Crystal & Symmetry & Case & Functional & Remark & Result & experimental value \\
\hline
YGaN$_{2}$ & P3m1 & (11$\bar{2}$0) facet, 7.0 Å film & HSEsol & - & calculated direct gap E$_{g}$,dir 2.474 eV & - \\
chalcopyrite silver gallium selenide & - & Al$_{\mathrm{Ga}}$ defect, 1 in 10 & hybrid DFT (HSE06) & - & calculated maximum gap around the Fermi energy 1.501 eV; calculated energy gap between occupied and unoccupied states 1.501 eV & undoped AgGaSe2 (chalcopyrite, I-42d): band gap 1.8 eV (298 K) \\
Sc10Ga3As3 & P-62m & - & optB88-vdW & doubtful: it includes the strain energy of another functional's geometry & formation energy -0.9 eV per atom & - \\
Sn$_{3}$PtS$_{8}$ & R$\bar{3}$m & nanosheet, 1 layer & TM & - & CBM depth below vacuum 4.8 eV & - \\
YScSn & P4/nmm & (001) facet, 8.1 Å film & DFT (r2SCAN) & - & density of states within about 0.2 eV of the Fermi energy 0.375 states/eV per atom & - \\
ZrNH & F$\bar{4}$3m & (110) facet, 8.8 Å film & r²SCAN+SOC & - & calculated band gap 1.8 eV & - \\
Ga3AlPSb3 & P3m1 & - & HISS+SOC & - & calculated direct gap E$_{g}$,dir 0.485 eV & - \\
AuAg$_{12}$In$_{2}$Sn & P4mm & neutral V$_{\mathrm{Ag}}$ defect (site 8 of 8), 32-atom cell, from the pure elements & vdW-DF & doubtful: it includes the strain energy of another functional's geometry & energy of formation 0.1 eV & - \\
Al$_{3}$PAs$_{2}$ & Imm2 & (010) facet, 17.9 Å film & WC & - & CBM depth below vacuum 4.4 eV & - \\
InAlSb$_{2}$ & Pm & neutral Al$_{\mathrm{i}}$ defect, 48-atom cell & DFT-LDA & - & calculated maximum gap around the Fermi energy 0.659 eV; calculated energy gap between occupied and unoccupied states 0.000 eV & - \\
La$_{3}$Pd & Pnma & (100) facet, 7.2 Å film & DFT (PBEsol) & - & surface energy per unit area 1.0 J m-2 & - \\
Ni$_{5}$GaSe$_{8}$ & I$\bar{4}$m2 & neutral V$_{\mathrm{Ni}}$ defect (6-fold site), 28-atom cell & DFT-LDA & - & density of states within about 0.4 eV of the Fermi energy 0.667 states/eV per atom & - \\